DFT results

## MoF₅(g) + 5/2 CH₃CH(CH₃)OH(g) → Mo(s) + 5/2 CH₃C(CH₃)O(g) + 5 HF(g)
ωB97M(2) with measured sublimation enthalpies results
remark: the same calculation in ωB97M-V missed its lab check
reaction enthalpy at 298 K: 1.09 eV

## reaction 1/2 [RuCl2(CO)3]2(g) + 1/3 B2H6(g) → Ru(s) + 2/3 BCl3(g) + 3 CO(g) + H2(g)
ωB97M-V with measured sublimation enthalpies results
remark: this method missed its lab check
reaction enthalpy at 298 K: 0.80 eV